Q: What does HSE06 ΔSCF on r²SCAN geometries give for Sn(In) in IGZO (P2/m, no. 10) (Ga and Zn ordered in rows, charge +1, on the In site with 6 O at 2.17 to 2.23 Å, atom: In with 6 O at 2.15 to 2.21 Å, 3.3 Å from the defect) (remark: such values missed their lab check, which had only other elements)?
A: The In 3d core-level shift relative to the same site in the perfect crystal is 0.44 eV and the In 3d core-level shift with respect to the site-averaged pristine bulk value is 0.42 eV.